DFT results

Task: estimate the GGA-PBE result for ordered AlAs0.5Sb0.5 in #160.
Answer: B_0 56 GPa

Q: What does SevenNet-l3i5 (machine-learned potential) give for Ti2Co2NiSi4 in #156?
A: The B_0 is 145 GPa.

Q: What does r2SCAN meta-GGA give for ordered Mg0.5Zn0.5O in #156?
A: The B_0 is 137 GPa.

Q: What does GGA-PBEsol give for NiZnAl4 in I422?
A: The B_0 is 109 GPa.